{"formula": "Co6Si5Ti", "sg": "Cmmm", "case": "P = 3 GPa", "xc": "PBEsol", "distance from Ti to its farthest first-shell neighbor [angstrom]": 2.797, "volume change [%]": -1.244}